Computed values

According to PET-OMat-S (machine-learned potential), Ba4Bi2S (I4/mmm, #139) has a volume of 45.9 Å³/atom.
At the MACE-MPA-0 (machine-learned potential) level, ordered Sn1.5Si1.5C (Pmm2, #25) (remark: doubtful: it relaxed to a cell whose proportions differ from the given one's by over 8%) shows a volume of 19.6 Å³/atom.
According to MACE-MPA-0 (machine-learned potential), LISe (LiInSe2) (I41/amd, #141) has a volume of 22.5 Å³/atom.
At the HSE06 hybrid DFT level, CsGaH4 (Pnma, #62) shows a volume of 20.0 Å³/atom.
According to MACE-MPA-0 (machine-learned potential), La3Zn2CdGa9 (F222, #22) has a volume of 20.8 Å³/atom.
According to MACE-MPA-0 (machine-learned potential), TaW3Mo2 (P4/mmm, #123) has a volume of 16.2 Å³/atom.
According to r2SCAN meta-GGA, Ca2SnTe3 (Immm) has a volume of 32.7 Å³/atom.
According to PET-OMAD-S (machine-learned potential), In5NAs3Sb (R3m, #160) has a volume of 26.6 Å³/atom.
At the r2SCAN meta-GGA level, ordered Sr0.5Ca1.5Zn (P4/mmm, #123) shows a volume of 32.0 Å³/atom.
According to GGA-PBEsol, calcium monoselenide (CaSe) (P63/mmc, #194) has a volume of 25.7 Å³/atom.
At the r2SCAN meta-GGA level, Ta5Ni8 (R-3m, #166) shows a volume of 13.3 Å³/atom.
According to CHGNet 0.3.0 (machine-learned potential), MnCo4Al5 (P4/mmm, #123) has a volume of 11.9 Å³/atom.